Computed values

PBE0 run on tetragonal Hf3GeO8 [I-42m] finished: DFT-PBE0 energy gap Eg = 7.15 eV
PBE0 run on orthorhombic SrZn(CN2)2 [Pnma] finished: DFT-PBE0 energy gap Eg = 5.14 eV
PBE0 run on Cd4Se3S [P-43m] finished: DFT-PBE0 energy gap Eg = 2.19 eV
PBE0 run on cubic Hf7SiO16 [F-43m] finished: DFT-PBE0 energy gap Eg = 6.72 eV